First-principles data

Q: What does r2SCAN give for B2 PrMg?
A: The lightness in the CIE L*a*b* color space is 82, the CIE a* is -1, the CIE b* is 6 and the chroma C* is 6.

Q: What does r2SCAN give for the hafnium niobium silver germanide HfNbAg2Ge4 (P4mm)?
A: The lightness in the CIE L*a*b* color space is 81, the CIE a* is 0.00, the CIE b* is 4 and the chroma C* is 4.

Q: What does r2SCAN give for ordered HfTa0.5Nb0.5Ge (Immm)?
A: The lightness in the CIE L*a*b* color space is 78, the CIE a* is -3, the CIE b* is 2 and the chroma C* is 4.

Task: estimate the r2SCAN+rVV10 result for La5Sn2N2 (P4/mmm).
Answer: lightness in the CIE L*a*b* color space 71, CIE a* 0.00, CIE b* 1 and chroma C* 1

Q: What does r2SCAN give for intermetallic La2YAg5 (I4/mmm)?
A: The lightness in the CIE L*a*b* color space is 79, the CIE a* is 0.00, the CIE b* is 10 and the chroma C* is 10.

Task: estimate the r2SCAN result for the titanium iron silicide TiFeSi2 (Pbam).
Answer: lightness in the CIE L*a*b* color space 75, CIE a* 1, CIE b* 2 and chroma C* 2

Q: What does r2SCAN give for the strontium silver fluoride SrAg4F12 (Im-3m)?
A: The lightness in the CIE L*a*b* color space is 90, the CIE a* is -6, the CIE b* is 27 and the chroma C* is 28.

Q: What does r2SCAN give for the nickel iridium telluride Ni2IrTe4 (C2/m)?
A: The lightness in the CIE L*a*b* color space is 78, the CIE a* is 1, the CIE b* is 5 and the chroma C* is 5.

Q: What does r2SCAN give for Mg3AgIn12 (P4/mmm)?
A: The lightness in the CIE L*a*b* color space is 96, the CIE a* is 0.00, the CIE b* is 0.00 and the chroma C* is 0.00.

Task: estimate the r2SCAN result for intermetallic Ta3Rh3Pd2 (Pmmm).
Answer: lightness in the CIE L*a*b* color space 83, CIE a* -1, CIE b* 3 and chroma C* 3

Task: estimate the r2SCAN result for Y2MgPd9 (P4/mmm).
Answer: lightness in the CIE L*a*b* color space 76, CIE a* -5, CIE b* -8 and chroma C* 9

Task: estimate the r2SCAN result for intermetallic Y2PdAl3 (P6_3/mmc).
Answer: lightness in the CIE L*a*b* color space 78, CIE a* -3, CIE b* 7 and chroma C* 8